Calculated properties

[ωB97X-D3(BJ)] gaseous Co(CO)2(NO)(NCMe)⁺, doublet, cation of: (acetonitrile)dicarbonyl(nitrosyl)cobalt: Hirshfeld spin population on the nitrosyl ligand = -0.82, Hirshfeld spin population on the acetonitrile ligand = 0.04
[harmonic transition-state theory on optB88-vdW//rev-vdW-DF2] the reaction CH3CHCH2* → CH3CHCH* + H* on Cu(111) (remark: the same calculation in rev-vdW-DF2 missed its lab check on barriers): log10 of the forward rate constant in s⁻¹ (200 °C) = -0.7, log10 of the forward rate constant in s⁻¹ (300 °C) = 1.7, log10 of the forward rate constant in s⁻¹ (400 °C) = 3.4, log10 of the backward rate constant in s⁻¹ (300 °C, per site at unit coverages) = 6.8, log10 of the reaction probability per collision from the gas (300 °C) = -10.8
[r2SCAN+rVV10] ZrO2 in the tetragonal P42/nmc structure with Ba replacing 3.12% of the cations, charge-balanced by vacancies on 1.56% of the O sites, clamped to the polar phase's (111) plane at 0% biaxial strain, in its own lowest orientation, one quasi-random Zr31BaO63 cell (remark: this method missed its lab check; linear only in small fields): mean static permittivity (at fixed strain) = 53.9, static permittivity normal to the film (at fixed strain, with its fourfold axis at about 55° to the film's normal) = 52.5, lowest principal static permittivity (at fixed strain) = 21.1, middle principal static permittivity (at fixed strain) = 63.3, highest principal static permittivity (at fixed strain) = 77.3
[DFT-r2SCAN] Ge dangling bond (backed by three O) with P in place of the Ge near the interface of nitrided GeO2 on Ge(001), 5.1 Å into the amorphous GeO2 from interface 1 (remark: one site in one model; the defect moves or rebonds away from this site; not checked against measurements): passivation reaction energy (negative if exothermic) exchanging atoms with black P and Ge (Fermi level at mid-gap of Ge) = -1.61 eV
[r2SCAN+rVV10] amorphous SiO2 surface bearing 4.1 OH groups per nm², reaction C3H9OSi* + H* → C3H10OSi at a full inhibitor layer of (diethylamino)trimethylsilane (bound by SiMe3(NEt2) + H* → SiC3H9* + C4H11N; 2.8 per nm²), 1.45 nm² cell (remark: this method missed its lab check on layers' densities and losses; one patch of a glass that a learned potential made; the slab has a lower form): reaction energy (to the adsorbed products) = 1.48 eV, reaction energy (to the separated products) = 2.16 eV, desorption energy of the gaseous product = 0.68 eV
[DFT-r2SCAN] wurtzite GaN co-doped with Be on 8.33% of cation sites and O on 8.33% of anion sites, stress-free, one quasi-random Ga44Be4N44O4 cell (remark: not checked against measurements): lattice constant a = 3.161 Å, lattice constant c = 5.131 Å
[scalar-relativistic r2SCAN] xenon–gold neutral-atom pair in isolation, lowest electronic state found, relative to the separate atoms (remark: not checked against measurements): interaction energy (1.5 Å apart) = 40.81 eV, interaction energy (1.6 Å apart) = 26.78 eV, interaction energy (1.8 Å apart) = 11.29 eV, interaction energy (2 Å apart) = 4.489 eV, interaction energy (2.2 Å apart) = 1.601 eV, interaction energy (2.4 Å apart) = 0.443 eV
[ωB97M-V//ωB97X-D3(BJ)] gaseous SnCpMe3, name: (cyclopentadienyl)trimethyltin: C 2p share of the orbital emptied by vertical ionization = 99 %, root-mean-square radius of the orbital emptied by vertical ionization = 1.8 Å